DFT results

compound, system, theory, remark, q_IAO(Si) in the ground state [e]
SiO2/GaN stack with interfaces on the polar GaN faces, Si atom (bonded to 3 O at 1.58 to 1.79 Å and 1 N at 1.74 Å; 1.9 Å from the defect's centre; 1.0 Å into the amorphous SiO2 from the interface at the N face (000-1) of GaN) at an O vacancy (charge +2; 2.7 Å into the amorphous SiO2 from the interface at the N face (000-1) of GaN) in a stack, HSE06 hybrid DFT, one small model of the interface, 1.73